Computed values

| compound | space group | system | theory | remark | result |
|---|---|---|---|---|---|
| amorphous phase of In-Ga-Zn-O with 1:2:1 cation stoichiometry | - | O atom (bonded to 2 In, 1 Ga and 1 Zn; to 1 In, 1 Ga and 1 Zn without the defect; 2.58 Å from the defect) at an O vacancy with two H 2.2 and 4.7 Å away (charge +2; as one H on metal and a hydroxyl; the missing O was bonded to 2 In, 1 Ga and 1 Zn; the metals nearest to the vacant site are Zn at 2.0 Å, Ga at 2.1 Å, In at 2.5 Å, In at 2.9 Å and Ga at 3.2 Å) | HSE06 on r²SCAN geometries | such values missed their lab check; a learned potential made the glass | ¹⁷O C_Q 1.73 MHz |
| m-hafnia | - | hafnium-site lutetium neighboring hafnium-site yttrium, charge -1, spin 1/2, about C1 symmetry, nucleus: O with 3 Hf at 2.05 to 2.16 Å, 2.65 Å from the atom with the most spin | PBEsol on HSE06 geometries | this charge is never the stable one | isotropic hyperfine interaction with the oxygen-17 nucleus -9.84 MHz; ¹⁷O dipolar hyperfine coupling T (A∥ = a_iso + 2T) -18.5 MHz; ¹⁷O NQCC -1.78 MHz; ∫(ρ↑ − ρ↓) dV over the atom's Voronoi cell 0.119 electrons |
| single Ga-for-Si substitution 3.4 Å under the mixed Si–Ti termination of TiSi(210) | - | cell axes ordered b < c < a | BEEF-vdW on rescaled rev-vdW-DF2 geometries | the same calculation in rev-vdW-DF2 missed its lab check on pure metals | substitutional incorporation energy (Ga source: gaseous GaH3 minus 3/2 H2, Si sink: crystalline Si) -0.57 eV; energy of the impurity at this site relative to the same kind of site 5.0 Å deep (negative means more stable here) 0.08 eV |
| wurtzite GaN | P63mc | Cd on Ga's site next to Mn on Ga's site, charge +1, spin 1, about Cs symmetry, nucleus: Mn with 4 N at 1.74 to 1.83 Å, part of the defect and with the most spin | hybrid DFT (HSE06) | transition-metal guests' couplings missed their lab check; the orbital term is left out, and may be large | manganese-55 hyperfine tensor eigenvalue closest to zero -41.7 MHz; principal value of A(⁵⁵Mn) with the second-largest magnitude -71.5 MHz; ⁵⁵Mn hyperfine matrix eigenvalue with the largest absolute value -102 MHz; core-polarization (CP) term of the ⁵⁵Mn isotropic HFCC -272 MHz |
| zinc-blende aluminum arsenide | F-43m, #216 | arsenic-site hydrogen, charge-neutral defect, H relaxed from the lattice site to an interstitial-like position next to a vacancy | PBEsol (partly with r²SCAN force constants) + T-matrix | not checked against measurements | lowest phonon resonance frequency (sharp or broad resonance) in the scattering phase shifts 4.2 THz |
| additional N atom in a-W2C | - | in one cell, at the highest saddle of the easiest endless path, with nearby atoms W 2.04, W 2.05, W 2.07, W 2.32, W 2.37, W 2.56 Å away | DFT (r2SCAN) | a learned potential made the glass | imaginary wavenumber of N with the host held fixed, lowest of its three modes 251 cm⁻¹; N vibrational frequency (host atoms fixed, middle of three modes) 594 cm⁻¹; N vibrational frequency (frozen host, highest of three modes) 661 cm⁻¹ |
| reaction AlCl3* → AlCl2* + Cl* on Al-terminated RuAl(100) precovered with 2.5 Me-amd per nm² | - | 1.61 nm² cell, Me-amd: N,N'-dimethylacetamidinate | RPBE//rev-vdW-DF2 | the layer rearranges into a higher form than its reference, and a lower one may exist; the barrier may be too high, as the path starts above the reactants' lowest state; the saddle has no imaginary mode on a rigid slab | reaction barrier measured from the adsorbed reactant 0.59 eV |
| fully strained Si0.5Ge0.5 epilayer on (001)-oriented silicon | - | Si atom (bonded to 1 H at 1.57 Å, 2 Si at 2.33 Å and 1 Ge at 2.37 Å; bonded to the added H; 7.5 Å into the Si0.5Ge0.5 from the interface) at interstitial H (charge +1; 8.3 Å into the Si0.5Ge0.5 from the interface) in a stack | HSE06 ΔSCF | atoms' shifts narrowly missed their lab check; one small model of the interface; the frozen core made Si's shifts 12% too large in test molecules | ΔBE (Si 2p, same atom, with defect minus without) 0.85 eV |